Ba2Ag(PO4)2 (space group C2/m), (001) facet, outermost layer O, subsurface O and Ba
functional: r²SCAN
surface energy: 0.37 J/m²

Ca3SiN3F (space group C2/c), (021) surface, ending in half a plane of Ca2N2 over Ca
functional: r²SCAN
surface energy: 1.12 J/m²

CeRu2Si2 (space group I4/mmm), (103) surface, ending in Ru over Si
functional: r²SCAN
surface energy: 1.74 J/m²

BaTiO3 (barium titanium oxide) (space group P63/mmc), (10-10) facet, outermost layer half a layer of Ba2O2, subsurface 2 O
functional: r²SCAN
surface energy: 0.79 J/m²